Calculated properties

W2SiGe in C2/m by WC -> density of states within about 0.2 eV of the Fermi energy 0.676 states/eV per atom, mean Fermi velocity ⟨v_F⟩ 6.524 10⁵ m/s